According to r2SCAN, the (001) surface of Ti3BO [Pnma] has a specific surface energy of 2.68 J m-2. According to r2SCAN, a (110) slab of tetragonal AlBN2 [I-42d, tetragonal] has a specific surface energy of 2.13 J m-2. According to PBEsol, the (010) surface of LaCo4Ru [Cmmm] has a specific surface energy of 1.83 J m-2. According to r2SCAN+rVV10, a (102) slab of orthorhombic BaHfSe3 [Pnma, orthorhombic] has a specific surface energy of 0.59 J m-2. At the r2SCAN level, a (01-12) slab of trigonal Li3LaAs2 [P-3m1, trigonal] shows a specific surface energy of 0.71 J m-2. According to r2SCAN, the (001) surface of Lu2Ta3ReRu8OsSn5 [P1] has a specific surface energy of 2.29 J m-2. At the r2SCAN level, a (112) slab of tetragonal Cs4Sb2IBr2Cl9 [I-4m2, tetragonal] (another cut) shows a specific surface energy of 0.16 J m-2. At the r2SCAN level, a (11-20) slab of rhombohedral GdCuZn2Cr8S16 [R3m, rhombohedral] shows a specific surface energy of 0.89 J m-2.